Simulation summary

PBEsol gives a Pb-on-Hg substitution in stannite-type Cu2HgSiTe4 (1 in 4) (remark: doubtful) a M_tot per cell of 0.186 Bohr magnetons and a maximum spin magnetic moment on a single atom of 0.018 Bohr magnetons. PBEsol predicts that an As-on-O substitution (site 2 of 7) in triclinic Mg2V2O7 (P-1) (7.14% As) has a M_tot per cell of 1 Bohr magnetons and a maximum spin magnetic moment on a single atom of 0.408 Bohr magnetons.